Calculated properties

Crystal  System  Functional  Remark  Most stable defect charge state with the Fermi energy at the amorphous In2O3 valence-band edge [e]  Equilibrium defect charge in the n-type limit, E_F = E_C of amorphous In2O3 [e]
vacant O site with NH introduced, near the interface of amorphous HfO2 on amorphous In2O3  2.4 Å into the amorphous In2O3 from interface 1  HISS  one site in one model; shallow levels aren't counted; the passivant doesn't stay bonded at the defect; includes a wider rearrangement of the stack; its depth differs with its charge  4  0.00